{"formula": "MgSe/ZnS1−xTex (x = 0.8125) grown on InP(001)", "xc": "HSE06 with spin–orbit coupling", "conduction band offset of ZnS0.1875Te0.8125 with respect to MgSe [eV]": 0.060, "valence band offset of MgSe with respect to ZnS0.1875Te0.8125 [eV]": -1.715, "calculated band gap E_g of MgSe [eV]": 3.524, "calculated band gap E_g of ZnS0.1875Te0.8125 [eV]": 1.869}
{"formula": "Ti2GaC (0001)/GaP (110)", "xc": "r²SCAN+rVV10 with HSE06 band edges", "remark": "this method failed a lab check: a barrier's change between two metals on one substrate", "n-SBH [eV]": 1.06, "p-SBH [eV]": 1.16}
{"formula": "BaAg5 (0001)/BAs (111)B", "xc": "r²SCAN+rVV10 with HSE06 band edges", "remark": "this method failed a lab check: a barrier's change between two metals on one substrate", "n-SBH [eV]": 0.88, "p-SBH [eV]": 0.88}
{"formula": "Pt impurity at the Ni site of the NiSi(010)/Si(001) heterointerface", "case": "1.69×10¹⁴ per cm²", "xc": "r2SCAN", "remark": "an idealized interface; this method failed its lab check", "energy on the substitutional site in the interior of Si relative to the main interface site [eV]": 1.96, "solute energy relative to the main interface site (substituted for Ni, second atomic layer on the NiSi side) [eV]": 0.00, "relative energy (substituting for Ni in atomic layer 3 of NiSi, vs. main interface site) [eV]": 0.53, "site energy when replacing nickel in the interior of NiSi, with the main interface site taken as zero [eV]": 0.53}